Calculated properties

TiIn3N4 (titanium indium nitride) (space group Pm, no. 6) by r²SCAN → density of states within about 0.2 eV of the Fermi level 0.432 states/eV per atom
TaVSi4 (tantalum vanadium silicide) (space group Cm, no. 8) by HISS → density of states within about 0.2 eV of the Fermi level 0.426 states/eV per atom
Ta3RuN4 (tantalum ruthenium nitride) (space group P-3m1, no. 164) by LDA → density of states within about 0.2 eV of the Fermi level 0.501 states/eV per atom
Mg4La2AlInO2 (space group I4/mmm, no. 139) by GGA-PBEsol → density of states within about 0.2 eV of the Fermi level 0.235 states/eV per atom, shear modulus (Hill average) 44.42 GPa, Young's modulus (Hill average) 109.5 GPa, elastic constant C11 142.2 GPa, elastic constant C12 10.90 GPa, elastic constant C13 34.26 GPa
HfTaNi2Ge4 (hafnium tantalum nickel germanide) (space group P4mm, no. 99) by r2SCAN+rVV10 (remark: doubtful: the cells may be in different spin or electronic states, so their differences needn't come from the stated change) → density of states within about 0.2 eV of the Fermi level 0.759 states/eV per atom
Al4N2PSb (space group Pm, no. 6), uniaxial strain ε = +1.5% along [001] by BLYP → density of states within about 0.2 eV of the Fermi level 0.121 states/eV per atom, energy relative to the unstrained cell 1.300 meV/atom, uniaxial stress, positive in tension 1.711 GPa
CoPtW2P4 (cobalt platinum tungsten phosphide) (space group P-3m1, no. 164), in the CoNiW2P4 lattice by HISS+SOC → density of states within about 0.2 eV of the Fermi level 0.198 states/eV per atom
AsP (space group P-3m1, no. 164), under 4 GPa by TM → density of states within about 0.2 eV of the Fermi level 0.161 states/eV per atom, mean Fermi velocity 8.370 10⁵ m/s
LaIr2B2 (space group Fddd) by TM → density of states within about 0.2 eV of the Fermi level 0.433 states/eV per atom
RuCu4Al3 (space group P3m1) by GGA-PBEsol → density of states within about 0.2 eV of the Fermi level 0.464 states/eV per atom, shear modulus (Hill average) 51.95 GPa, Young's modulus (Hill average) 138.9 GPa, elastic constant C11 204.9 GPa, elastic constant C12 116.1 GPa, elastic constant C13 93.11 GPa
LaIr2B2N (space group I4/mmm, no. 139), under uniaxial strain of +1.6% in the [001] direction, other dimensions fixed by SCAN+rVV10 → density of states within about 0.2 eV of the Fermi level 0.185 states/eV per atom, energy relative to the unstrained cell 3.908 meV/atom, uniaxial stress, positive in tension 6.231 GPa
Mn3Co intermetallic (space group P63/mmc, no. 194) by vdW-DF2 → density of states within about 0.2 eV of the Fermi level 1.266 states/eV per atom
MgZr3N (magnesium zirconium nitride) (space group Pmmm, no. 47), under 8 GPa by MS2 → density of states within about 0.2 eV of the Fermi level 0.574 states/eV per atom
Ni2In intermetallic (space group Fd-3m, no. 227), in the Cu2In lattice by r2SCAN+rVV10 → density of states within about 0.2 eV of the Fermi level 1.155 states/eV per atom, spin polarisation near the Fermi level -54.90 %, largest spin moment on one atom 0.319 μB
InB2As3 (space group Imm2, no. 44), in the GaB2As3 lattice by GGA-PBEsol → density of states within about 0.2 eV of the Fermi level 0.051 states/eV per atom
RuCo2Ag (space group P3m1), at 3 GPa by PBEsol+SOC → density of states within about 0.2 eV of the Fermi level 0.964 states/eV per atom, largest spin moment on one atom 1.690 μB, largest orbital moment on one atom, in size 0.100 μB